Formula; Symmetry; System; Theory; Remark; WF [eV]; measured
HfZrCoAs (100) surface; P21/m; 9.9-Å-thick slab; HISS; -; 3.99; -
LaPt3Al2 (110) surface; Cmcm; 6.3-Å-thick slab; SCAN+rVV10; -; 3.93; -
Sc3ZnAl2; P4/mmm; (110) surface, 7.0 Å film; r2SCAN+rVV10; doubtful: the cells may differ in a second way, such as a distortion that only some of them made, so their differences needn't come from the stated change; 4.03; -
Sr2Cu; C2/m; (010) surface, 4.3 Å film; r2SCAN+D3(BJ)-ATM; -; 2.52; -
Hf2Co3Al (10-10) surface; P63/mmc; 4.3-Å-thick slab; HSE06; doubtful: the cells may be in different spin or electronic states, so their differences needn't come from the stated change; 3.65; -
YTi2Rh2 (100) surface; I4/mmm; 8.4-Å-thick slab; r2SCAN+SOC; -; 3.74; -
In8Al; -; (100) slab, approx. thickness 10 Å, Ga instead of the outermost In; r2SCAN; -; 4.00; -
Sr2Rh (110) surface; Fm-3m; 10.2-Å-thick slab; r2SCAN+D3(BJ); -; 2.80; -
SrNiCu2; R3m; (11-20) surface, 10.3 Å film; r2SCAN; -; 3.28; -
Hf2Ti2VSe10; -; isolated sheet; rMS-RPBEl; -; 5.33; -
NiAl3; Pnma; (001) surface, 9.6 Å film; PBEsol; -; 4.27; -
MgY2Sc; -; (110) slab, approx. thickness 7 Å, Ag instead of the outermost Mg; r2SCAN; -; 2.89; -
VTaCSe2; -; Br substituting for Se (next to 3 Ta) in a sheet, 5.56% Br; LDA; doubtful; 4.89; -
Fe5Ir; P4/mmm; (110) surface, 7.9 Å film; PBEsol; -; 5.03; -
WOF3; -; isolated sheet; N12; -; 5.77; -
Ca2La3Ir2 (110) surface; C2/m; 11.2-Å-thick slab; PBEsol; -; 2.73; -
BaNiCu2 (11-20) surface; R3m; 4.2-Å-thick slab; HSE06; -; 3.25; -
CuInSn; -; (101) film, about 11 Å thick ({111} on the underlying cubic axes); LDA; -; 4.42; -
YScRhPt (110) surface; P4mm; 4.7-Å-thick slab; r2SCAN+SOC; -; 3.39; -
Ta4NbIr5 (101) surface; P4/mmm; 11.3-Å-thick slab; PBEsol; -; 4.38; -
Mg3RhPt2In3; P-62m; (10-10) surface, 13.3 Å film; r2SCAN; -; 4.12; -
Ni7GaP2; I4/mmm; (100) surface, 3.6 Å film; HSE06; -; 4.87; -
Y6MoSb2 (10-10) surface; P-62m; 21.0-Å-thick slab; r2SCAN; -; 2.88; -
NaCl-type ThN (001) surface; -; 12.8-Å-thick slab; PBEsol; -; 1.78; ThN (Fm-3m): work function = 3.1 eV